First-principles data

* Rh8Cu in I4/mmm, (110) surface, 11.3 Å film: r2SCAN+SOC (remark: doubtful: it includes the strain energy of another functional's geometry) surface energy 2.52 J/m2
* PbCd2ZnSe4 in Cm, (010) surface, 6.4 Å film: HSEsol (remark: doubtful: it includes the strain energy of another functional's geometry) surface energy 0.24 J/m2
* TaWC2 in P-6m2, No. 187, (11-20) surface, 5.9 Å slab: HSEsol (remark: doubtful: it includes the strain energy of another functional's geometry) surface energy 3.61 J/m2
* Mg2Sc6O in Fm-3m, (111) surface, 5.2 Å film: MACE-MPA-0 (machine-learned potential) surface energy 1.17 J/m2